Within r2SCAN+D3(BJ), the magnesium tin oxide MgSn5O6 (space group P4mm) (-0.75% biaxial strain parallel to (001)) is found to have a unit-cell edge length a of 3.791 angstrom, a lattice parameter c of 14.33 angstrom, a D_calc of 5.756 g/cm3, an average nearest-neighbor distance ⟨dNN⟩ of 2.146 angstrom, a shortest Mg–X distance (X in the first shell) of 1.954 angstrom and a longest Mg–neighbour distance in the first coordination sphere of 1.954 angstrom.